Computed values

We ran HSE06 on a substitutional Ni impurity at the Ti site (Ni$_{Ti}$) in cubic TiSrO$_{3}$ (Pm-3m) (remark: this charge state isn't settled) and found that its shortest Ni–O separation, defect charge 0 is 1.87 Å, its displacement of Ni from the lattice site in charge state 0 is 0.02 Å, its shortest Ni–O separation, defect charge -2 is 2.04 Å, its displacement of Ni from the lattice site in charge state -2 is 0.00 Å, its shortest Ni–O separation, defect charge -4 is 2.03 Å and its displacement of Ni from the lattice site in charge state -4 is 0.01 Å.